GaAlAs2 (P-4m2) with C on 12.5% of the Ga sites (1.4×10²¹ cm⁻³) (ordered alloy, periodic array of neutral dopants, at the undoped r2SCAN lattice, no spin-orbit coupling) was studied in HSE06 on r2SCAN geometries (remark: not checked against measurements; its carriers are neither clearly free nor bound), where its energy of the zone-centre electron valley measured from the conduction-band edge, without doping equals 0.049 eV and its height of the conduction valley at 0.94 of the Γ-to-M distance above the conduction band minimum in the pristine host equals 0.254 eV.
C-doped GaAlAs$_2$ (P-4m2, 3.12% of Al sites substituted, 3.4×10²⁰ cm⁻³) (atomically ordered alloy, neutral dopants on a regular lattice, r2SCAN cell of the dopant-free crystal, SOC off) was studied in LAK on r2SCAN geometries (remark: not checked against measurements), where its energy of the zone-centre electron valley measured from the conduction-band edge, without doping equals 0.144 eV, its doping-induced change in the conduction valley offset E$_Γ$ − E$_c$ equals 0.088 eV, its height of the conduction valley at 0.94 of the Γ-to-M distance above the conduction band minimum in the pristine host equals 0.248 eV and its change on doping in the energy of the conduction valley at 0.94 of the way from Γ to M relative to the band edge equals 0.036 eV.